Computed values

When NiCu2 in Fm-3m is calculated with RPBE, the formation energy from the elements is 0.5 eV per atom. We ran PBEsol on ZrBeSi in P63/mmc and found that its wavenumber of the lowest-lying optical phonon at the Brillouin zone centre (negative if imaginary) is 186.6 cm-1. We ran r2SCAN on orthorhombic Au3Cu3Sn2 in #38 (uniaxial [010] strain of -4.5%) and found that its volume is 17 Å3/atom. When monoclinic Ga7BN8 in #6 is calculated with PBEsol, the hole effective mass mh* harmonically averaged over directions is 0.516 mₑ, the arithmetic mean of the Voigt and Reuss shear moduli is 120.0 GPa, the E_Hill is 300.8 GPa, the Poisson's ratio (Hill) is 0.254 and the Vickers hardness (empirical model) is 18.12 GPa. When trigonal InGaN2 in #156 (uniaxial ε_[0001] = +2.4%, ε⊥ = 0) is calculated with PBEsol (remark: without LO-TO splitting), the maximum zone-center phonon frequency (no LO-TO splitting) is 618 cm-1. When hexagonal WMoTe4 in #187 (+1.6% biaxial strain parallel to (0001), zero out-of-plane strain) is calculated with GW (G₀W₀@PBE), the theoretical band-gap energy is 1.0 eV. When rhombohedral Cs2ZnSeSO6 in #166 (+0.5% (0001) biaxial strain) is calculated with PBEsol, the elastic strain energy is 0.284 meV per atom and the average in-plane normal stress (+ tensile, − compressive) is 0.677 GPa. When Zr2Nb3C2N3 in I4mm is calculated with PET-MAD-S 1.6 (machine-learned potential), the arithmetic mean of the Voigt and Reuss shear moduli is 133.2 GPa, the E_Hill is 336.4 GPa, the C11 is 399.8 GPa, the C12 is 217.4 GPa, the C13 is 99.19 GPa and the C33 is 491.4 GPa.